First-principles data

r2SCAN+rVV10 predicts that Y3Au4Zn2 (space group Amm2) has an elastic shear modulus of 30 GPa and an E-modulus of 83 GPa. DFT (r2SCAN) gives IrCu (space group P4/nmm) an elastic shear modulus of 112 GPa and an E-modulus of 290 GPa. DFT (PBEsol) gives MgTiIn2 (space group P4/mmm) an elastic shear modulus of 51 GPa and an E-modulus of 126 GPa. r2SCAN+rVV10 gives AgMg2GaSe4 (space group Pmn21) an elastic shear modulus of 17 GPa and an E-modulus of 45 GPa. DFT (r2SCAN) gives NaSr2Au4 (space group R-3m) an elastic shear modulus of 17 GPa and an E-modulus of 46 GPa. r2SCAN+rVV10 gives stannite Cu2ZnSiTe4 (space group I-42m) an elastic shear modulus of 28 GPa and an E-modulus of 73 GPa. r2SCAN+U predicts that MgPt3O6 (space group Cmmm) has an elastic shear modulus of 78 GPa and an E-modulus of 209 GPa. r2SCAN+rVV10 gives Zn3MnS4 (space group I-42m) an elastic shear modulus of 29 GPa and an E-modulus of 77 GPa.